Calculated properties

crystal, space group, case, theory, lattice thermal conductivity [W/m·K], monoisotopic lattice thermal conductivity [W/m·K], polycrystalline lattice thermal conductivity (100 nm grain size) [W/m·K], lattice thermal diffusivity [mm²/s], C_V [MJ/(m³ K)], heat-capacity-weighted anharmonic phonon linewidth as a percentage of frequency
LaGaOS2, No. 29, calculated at 300 K, r²SCAN, 5.1, 5.1, 3.2, 2.8, 1.81, 1.4